Computed values

Task: estimate the PBEsol result for PbTiO3 (perovskite, 8 f.u. cell, 4 Zr in place of Ti) (single quasi-random supercell, zero stress) (remark: not checked against measurements).
Answer: total energy minus the combined energy of 0.5 PbTiO3 and 0.5 PbZrO3, each in the perovskite structure 59.2 meV per formula unit

Task: estimate the HSE06 on r²SCAN geometries result for an O atom (bonded to 1 In, 1 Ga and 1 Zn; 2.78 Å from the defect) at an O vacancy (charge +2; the missing O was bonded to 2 In and 2 Zn; nearest metals In at 2.0 Å, In at 2.2 Å, Zn at 2.6 Å, Zn at 2.9 Å and Zn at 3.1 Å) in amorphous In-Ga-Zn-O (In:Ga:Zn = 3:1:1) (remark: such values missed their lab check; a learned potential made the glass; includes a lasting rearrangement of the glass; the sign means little, as η is near 1).
Answer: ¹⁷O quadrupolar coupling constant C_Q 4.62 MHz